Simulation summary

amorphous Ga-Zn oxide (Ga:Zn = 5:1), O atom (neighbours Ga at 1.87 Å (which has 4 O), Ga at 1.88 Å (4 O), Zn at 2.01 Å (5 O); H at 2.16 Å; 2.16 Å from the defect) at interstitial H (charge 0; as H on metal; nearest metals Zn at 1.9 Å, Ga at 1.9 Å, Ga at 2.2 Å, Ga at 2.9 Å and Zn at 2.9 Å); LAK on r2SCAN geometries (remark: a learned potential made the glass; this form is never the stable one in HSE06); net s spin on the atom (in its PAW sphere) 0.003 electrons; net p spin on the atom (in its PAW sphere) 0.090 electrons
amorphous InGaZnO4 of low density (5.53 g/cm³), Zn atom (neighbours O at 1.88, 1.95, 2.05 and 2.12 Å; nearest metal In at 2.96 Å; 2.42 Å from the defect) at an O vacancy (charge +1; the missing O was bonded to 2 In and 2 Zn; nearest metals In at 1.9 Å, In at 2.2 Å, Zn at 2.4 Å, Zn at 3.1 Å and Zn at 3.6 Å); HSE06 on r2SCAN geometries (remark: a learned potential made the glass; this form is never the stable one in HSE06); net s spin on the atom (in its PAW sphere) 0.007 electrons; net p spin on the atom (in its PAW sphere) 0.005 electrons; net d spin on the atom (in its PAW sphere) 0.005 electrons
amorphous ternary oxide containing gallium and zinc in a mole ratio of 1 to 1, O atom (neighbours Ga at 1.83 Å (which has 4 O), Zn at 1.88 Å (3 O), Zn at 2.02 Å (4 O); 2.81 Å from the defect) at an O vacancy (charge +1; the missing O was bonded to 2 Ga and 1 Zn; nearest metals Zn at 1.5 Å, Ga at 1.8 Å, Ga at 3.0 Å, Ga at 3.1 Å and Ga at 3.3 Å); LAK on r2SCAN geometries (remark: a learned potential made the glass; this form is never the stable one in HSE06); net s spin on the atom (in its PAW sphere) 0.010 electrons; net p spin on the atom (in its PAW sphere) 0.094 electrons
Ga2O3 (amorphous), H atom (nearest O at 0.979 and 2.42 Å; its O has Ga at 2.11 Å (which has 5 O), Ga at 2.13 Å (5 O), Ga at 2.24 Å (6 O)) at interstitial H (charge 0; as a hydroxyl; nearest metals Ga at 2.2 Å, Ga at 2.6 Å, Ga at 2.7 Å, Ga at 2.7 Å and Ga at 2.7 Å); r2SCAN (remark: a learned potential made the glass; this form is never the stable one in HSE06); net s spin on the atom (in its PAW sphere) -0.004 electrons